{"compound": "MgO", "system": "Gd-on-Mg substitution, in the q = +1 charge state", "method": "GGA-PBEsol", "d(Gd–O) for the 6 closest O atoms [Å]": 2.20, "stretching force constant between gadolinium and each of its 6 nearest oxygen atoms [eV/Å²]": 7.0}